compound; space group; system; functional; M_tot(host cell + one Na atom) − M_tot(host cell) [μB]
ordered Mg0.5Cd0.5O; #166; interstitial sodium atom; r²SCAN; 0.00